2H-AlN, Auᵢ by r2SCAN with HSE06 band edges (remark: a lower state may be missing; spin-orbit coupling matters here, and is left out; less sure for a partly filled d or f shell; an unsure finite-size correction; the host's gap may be too narrow) → (+2/+1) charge transition level above the VBM 0.45 eV, (+2/+1) charge transition level below the CBM 5.15 eV
antipolar orthorhombic Pbca ZrO₂, polar-phase (001) in-plane lattice, ε_∥ = -1%, this phase in its lowest-energy epitaxial orientation by HSE06 on r2SCAN+rVV10 geometries (remark: not checked against measurements) → calculated energy band gap 5.50 eV
process GeHBr(g) + e⁻ → GeBr(g) + H⁺(g) + 2e⁻ by B2GP-PLYP-D3(BJ)//ωB97X-D3(BJ) (remark: not checked against measurements) → thermochemical threshold at 0 K 16.26 eV
loss of CH₃C(CH₂)CH₃ from Ti(CH₃C(CH₂)CH₃)(CH₃)Cl₂* to form Ti(CH₃)Cl₂* + CH₃C(CH₂)CH₃* on γ-TiAl(110) (Al-terminated) by optB88-vdW//rev-vdW-DF2 (remark: this method puts whole depositions too far uphill) → ΔE of reaction with adsorbates at infinite separation 0.00 eV
amorphous In-Zn oxide (In:Zn = 1:5), O atom (bonded to 4 Zn; 2.70 Å from the defect) at interstitial H (charge +1; as a hydroxyl; nearest metals Zn at 2.4 Å, Zn at 2.5 Å, Zn at 2.6 Å, Zn at 2.6 Å and Zn at 2.7 Å) by HSE06 on r2SCAN geometries (remark: such values missed their lab check; a learned potential made the glass; includes a lasting rearrangement of the glass) → ¹⁷O quadrupole coupling constant (C_Q) -1.32 MHz
a-SiO₂ (4.1 OH/nm²), reaction [C4H11O2Si]* + Ru(tmm)(CO)3 → [C4H11O2Si]Ru(tmm)(CO)2* + CO (Ru(tmm)(CO)3 = tricarbonyl(trimethylenemethane)ruthenium) at a full inhibitor layer of butyltrihydroxysilane (bound by Si(nBu)(OH)3 + H* → SiC4H11O2* + H2O; 2.8 per nm²), less one molecule per cell,, A = 1.45 nm² per cell by optB88-vdW//r2SCAN+rVV10 (remark: not checked against measurements; from a constrained structure, not a true saddle; one patch of a glass that a learned potential made; the slab has a lower form) → E_TS − E(separated reactants) 0.88 eV, barrier height measured from the adsorbed state 1.79 eV
Ge(111) with every top Ge atom bearing a single Br, etch step (*Ge)2GeBr2 + HBr(g) → (*Ge)GeBr3 + *GeH (HBr breaking the Ge-Ge back bond; once the site has reacted with 1 Br2), surface area of 1.25 nm² per cell by RPBE//r2SCAN+rVV10 (remark: not checked against measurements; an adsorbed atom starts beneath the surface; includes the strain of a crowded layer; other bonds change too) → E(product) − E(separated reactants) -2.36 eV
InGaZnO4 (space group P2/m), W on In's site next to Zn on Ga's site, with its cations ordered, in its lowest form at each charge by DFT-HSE06 (remark: the supercell may bias an open shell's anisotropy; not checked against measurements) → Fermi level above E_V at which the stable charge state changes between +2 and +1, for a hydrostatic volume change of -1.5% 2.318 eV, Fermi level above E_V at which the stable charge state changes between +2 and +1, for a hydrostatic volume change of +1.5% 2.493 eV, Fermi level above E_V at which the stable charge state changes between +2 and +1, with -2% biaxial strain in the (001) plane 2.606 eV, Fermi level above E_V at which the stable charge state changes between +2 and +1, with +2% biaxial strain in the (001) plane 2.316 eV, defect level E(+2/+1) − E_v, uniaxially stressed along [100] to -1% strain 2.403 eV, defect level E(+2/+1) − E_v, uniaxially stressed along [100] to +1% strain 2.417 eV